Ca2CdAsBi (space group Cmc21) | MACE-MPA-0 (machine-learned potential) | heat of formation -0.79 eV/atom
Ac4Cu4O4Se3S (space group I4mm) | MACE-MPA-0 (machine-learned potential) | heat of formation -2.08 eV/atom
Zr2NbSnS6Te2 (space group #8) | rev-vdW-DF2 | heat of formation -1.04 eV/atom
ScZn2Ga2 (space group #139) | LDA (remark: doubtful: it includes the strain energy of another functional's geometry) | heat of formation -0.37 eV/atom
HfNbS2Te2 (space group #10) | r2SCAN-L (remark: doubtful: it includes the strain energy of another functional's geometry) | heat of formation -1.07 eV/atom
Sc4AsS2 (space group Cmcm) | PBEsol | heat of formation -1.61 eV/atom
KGdTe2 (space group R-3m) | HSE06 (remark: doubtful: it includes the strain energy of another functional's geometry) | heat of formation -1.59 eV/atom
Cu10Sn3 (space group #176) | MS0 (remark: doubtful: it includes the strain energy of another functional's geometry) | heat of formation -0.03 eV/atom
ZrNi5Al4 (space group P4/mmm) | PBEsol | heat of formation -0.61 eV/atom
ordered InTe0.5Se0.5 (space group #166) | LAK (remark: doubtful: it includes the strain energy of another functional's geometry) | heat of formation -0.40 eV/atom
La3Ru2Cu4 (space group C2/m) | optB86b-vdW (remark: doubtful: it includes the strain energy of another functional's geometry) | heat of formation -0.12 eV/atom
bismuth vanadate (space group #5) | AM05 (remark: doubtful: it includes the strain energy of another functional's geometry) | heat of formation -1.91 eV/atom
W4AlSe8 (space group #216) | r2SCAN | heat of formation -0.56 eV/atom
WCoGe (space group #189) | HSE06 (remark: doubtful: it includes the strain energy of another functional's geometry) | heat of formation 0.15 eV/atom
Pd3MnS4 (space group P42/m) | MACE-MPA-0 (machine-learned potential) | heat of formation -0.41 eV/atom
Zn3CuS4 (space group P-43m) | LDA | heat of formation -0.67 eV/atom